First-principles data

Task: estimate the G₀W₀@HSE06 with spin-orbit coupling result for rhombohedral Bi in R3̄m.
Answer: inversion energy by G0W0 (negative if inverted) -2.54 eV, margin of the class by G0W0 0.06 eV and lasting inversion energy by G0W0 -0.06 eV

Task: estimate the G₀W₀@HSE06 with spin-orbit coupling result for AuSbSr in P6̄m2.
Answer: inversion energy by G0W0 (negative if inverted) 0.08 eV and lasting inversion energy by G0W0 0.08 eV

Q: What does G₀W₀@HSE06 with spin-orbit coupling give for GaGe₂InTe in I4̄m2?
A: The inversion energy by G0W0 (negative if inverted) is 0.46 eV, the margin of the class by G0W0 is 0.46 eV and the lasting inversion energy by G0W0 is 0.46 eV.

Q: What does G₀W₀@HSE06 with spin-orbit coupling give for alpha-Bi₂Se₃?
A: The inversion energy by G0W0 (negative if inverted) is 0.24 eV and the margin of the class by G0W0 is 0.24 eV.

Q: What does G₀W₀@HSE06 with spin-orbit coupling give for tetradymite-type Bi2Te2Se in R-3m?
A: The inversion energy by G0W0 (negative if inverted) is -0.11 eV, the margin of the class by G0W0 is 0.11 eV and the lasting inversion energy by G0W0 is -0.11 eV.

Task: estimate the G₀W₀@HSE06 with spin-orbit coupling result for Sb₂Se₅Sn₂ in P3̄m1.
Answer: inversion energy by G0W0 (negative if inverted) 0.27 eV, margin of the class by G0W0 0.27 eV and lasting inversion energy by G0W0 0.27 eV

Q: What does G₀W₀@HSE06 with spin-orbit coupling give for As₂CaGa₂ in R3̄m?
A: The inversion energy by G0W0 (negative if inverted) is 0.82 eV, the margin of the class by G0W0 is 0.82 eV and the lasting inversion energy by G0W0 is 0.82 eV.

Q: What does G₀W₀@HSE06 with spin-orbit coupling give for As₄BeCdSn₂ in I4̄2m?
A: The inversion energy by G0W0 (negative if inverted) is 0.80 eV and the margin of the class by G0W0 is 0.80 eV.

Task: estimate the G₀W₀@HSE06 with spin-orbit coupling result for CdSnAs2 in R-3m.
Answer: inversion energy by G0W0 (negative if inverted) -0.30 eV and margin of the class by G0W0 0.30 eV

Q: What does G₀W₀@HSE06 with spin-orbit coupling give for As₇In₈Sb in F4̄3m?
A: The inversion energy by G0W0 (negative if inverted) is 0.16 eV, the margin of the class by G0W0 is 0.16 eV and the lasting inversion energy by G0W0 is 0.16 eV.

Task: estimate the G₀W₀@HSE06 with spin-orbit coupling result for As₂Cd₂Pb in P3̄m1.
Answer: inversion energy by G0W0 (negative if inverted) 0.13 eV, margin of the class by G0W0 0.13 eV and lasting inversion energy by G0W0 0.13 eV